Computed values

ZnEt2 adsorbed on amorphous Al2O3 with 7.2 F per nm², coverage 0.45 per nm², reacted: split into ZnC2H5 (on O) and C2H5 (on Al), 1 Zn-C bond opened by RPBE-D3//r²SCAN+rVV10 (remark: not checked against measurements; one small patch, and a learned potential made the glass; the surface is metastable, as it has a lower form; other products may be lower) => reactive adsorption energy from the gas (negative if exothermic) -1.54 eV
gaseous SiH3Et, name: ethylsilane by binary-encounter-Bethe (BEB) theory on Hartree-Fock orbitals with an ωB97M-V threshold (remark: not checked against measurements) => peak total electron-impact ionization cross section 9.83 Å², electron energy at the peak of the ionization cross section 68 eV